Computed values

Task: estimate the r2SCAN+rVV10 result for the reaction C-C + HBr → C-Br + H-C of one molecule with one C-C bond in a-C:H (36 at.% H, C₉₆H₅₄) (saddle point, typical C–C bond of 1.58 Å (attacked C: 2 H, 2 C, leaving C: 1 H, 3 C at 101°, 106°, 113° to the bond)) (remark: the glass is a bond-switching model; the highest of 2 saddles).
Answer: net Bader charge of the carbon atom under attack -0.15 e, Bader charge on the leaving C atom 0.01 e, Bader charge on the Br atom of the molecule -0.35 e and Bader charge on the transferred H atom 0.24 e